Computed values

La2Ir4CoAs3 in P-4m2 was studied in GGA-PBEsol, where its DOS near EF (about ±0.4 eV) equals 0.605 states/eV per atom, its spin polarization near EF equals -21.04 % and its highest spin magnetic moment among all atomic sites equals 1.559 μB. Within HSE, the point defect Se_As (site 2 of 3) in In6NAs5 in Cm, No. 8 (sublattice concentration 1/15) is found to have a computed HOMO-LUMO gap of 0.000 eV.